Computed values

1. ZrSi2 (zirconium disilicide) in Cmcm, solute Mo atoms, rich limits set by the pure elements or spontaneous vacancies, ignoring other compounds: RPBE on r2SCAN geometries (remark: the same calculation in r2SCAN missed its lab check; this route is in doubt) equilibrium Ea for Zr-vacancy-assisted diffusion from the ground-state site, Zr-rich 8.09 eV, Q (V_Zr mechanism, equilibrium, Si-rich, from the most stable site) 5.47 eV
2. ZrB2 (zirconium diboride) in P6/mmm, solute Ag atoms, rich limits set by the pure elements or spontaneous vacancies, ignoring other compounds: RPBE on r2SCAN geometries (remark: the same calculation in r2SCAN missed its lab check; may not be converged with the cell's size; this route is in doubt) equilibrium Ea for Zr-vacancy-assisted diffusion from the ground-state site, Zr-rich 11.20 eV, Q (V_Zr mechanism, equilibrium, B-rich, from the most stable site) 6.54 eV